DFT results

| crystal | case | functional | mean length of the bonds between the arsenic adatom and neighbouring substrate atoms [angstrom] | mean As-host bond distance (As in the surface layer) [angstrom] |
|---|---|---|---|---|
| biaxially strained (−1.5%) clean Si(001)-(2×1) | reaction As (adatom) + Si (top layer) → As (top layer) + Si (adatom) (incorporation of an adatom), slab model with a 2.29 nm² lateral cell | r2SCAN+rVV10 | 2.39 | 2.41 |